Calculated properties

intermediate minimum on the reaction profile for Nb–O scission by the F⁻ anion in the water-solvated Nb2O5 model cluster NbO(OH)2-ONbO(OH)2, 3 further explicit waters, etchant at 1 mol/L, a path on which the metal first binds the new group; at this point: with the bond whole and a new group other than water on the metal | ωB97M-V/SMD//B3LYP-D4 | Nb-O WBO (bond to leaving group) 0.76